Computed values

Compound, Space group, Case, Method, Remark, Result, measured
C12H24INaO6, R-3, "(11-20) surface, ending in half a plane of H6C2 over C, from the bulk band edges", HSE06, -, ionization potential 4.76 eV, -
Gd2GeO5, P21/c, "(001) surface, ending in O (out of GdO) over Gd, Ge, half a plane of O, O, O, Gd (out of GdO), GdO, O, O, Gd, Ge, 4 O, Ge, Gd, O, O, GdO and GdO, from the bulk band edges", HSE06, -, ionization potential 8.38 eV, -
(110)-oriented wolframite NiO4W surface, -, "outermost layer O, subsurface O", r2SCAN+U, -, site-projected magnetic moment of the outermost Ni atoms 1.64 Bohr magnetons, -
Sb2Se2Te, "R3m, rhombohedral", "Sb vacancy defect, site 3a: 0 0 0.21", HSE06, -, E(0/-) - E_VBM 0.00 eV; E_CBM - E(0/-) 0.64 eV; E(-/2-) - E_VBM 0.00 eV; E_CBM - E(-/2-) 0.64 eV; E(2-/3-) - E_VBM 0.01 eV; E_CBM - E(2-/3-) 0.63 eV, -
alpha-SrCN2, Pnma, "O on N's site, site 4c at 0.42 0.25 0.32", r2SCAN with HSE06 band edges, -, E(+/0) - E_VBM 3.10 eV; E_CBM - E(+/0) 1.74 eV; E(0/-) - E_VBM 3.30 eV; E_CBM - E(0/-) 1.54 eV, -
(100)-oriented C2MoU surface, "Pnma, orthorhombic", "outermost layer UMo, subsurface C", r2SCAN, -, work function φ 3.47 eV, -
CuAl0.5In0.5S2, "I-42d, tetragonal", random substitutional alloy, r2SCAN, -, ΔEf -0.80 eV atom⁻¹, -
(001)-oriented ClCrO3Rb surface, "P21/c, monoclinic", "outermost layer O, subsurface O", r2SCAN, -, outward relaxation of surface O atoms relative to the slab center -0.14 angstrom, -
Ca3Y3ScS8, R-3m, "(01-12) surface, ending in CaYScS4 over S and, on the other side, ending in S over Ca2Y2S2", r2SCAN, -, average surface energy 0.59 J/m^2; tensile surface stress averaged over both faces and all in-plane directions 1.1 N/m, -
BaNi2Ge2, Pnma, "(100) surface, ending in 2 Ge over BaNi2", r2SCAN, -, γ_surf 1.04 J/m^2, -
GaInO4Zn, "R3m, rhombohedral", Al dopant on a Zn site, HSE06, further charges may be stable, E(+/0) - E_VBM 3.00 eV; E_CBM - E(+/0) 0.03 eV, -
Bi12O20Si, "I23, cubic", -, r2SCAN, -, hull distance 0.0 meV per atom; energy of cohesion 4.16 eV atom⁻¹; calculated density 9.08 g/cc; E_form (SOC) -1.313 eV atom⁻¹, density = 9.2 g/cm³ (sillenite)
(10-1)-oriented Al3CaLaO7 surface, "P21, monoclinic", "outermost layer O, subsurface CaAlO", r2SCAN, -, γ_surf 1.08 J/m^2, -
tetragonal N3Nb4, -, "neutral Nb vacancy defect, 4e site (0, 0, 0.26), under Nb-rich conditions", r2SCAN, -, formation energy without structural relaxation 2.22 eV; change in net magnetisation 0.0 Bohr magnetons, -
theta-Al2Cu, -, isolated In solute atom, r2SCAN, it replaces Al; with a chemical potential of 0.0 eV for the replaced atom, enthalpy of solution from the pure element 0.66 eV, -
xenotime O4PTb, -, Mn dopant on a Tb site, HSE06, 4f levels left out, E(+/0) - E_VBM 0.06 eV; E_CBM - E(+/0) 7.82 eV; E(0/-) - E_VBM 1.21 eV; E_CBM - E(0/-) 6.67 eV; E(-/4-) - E_VBM 7.67 eV; E_CBM - E(-/4-) 0.21 eV, -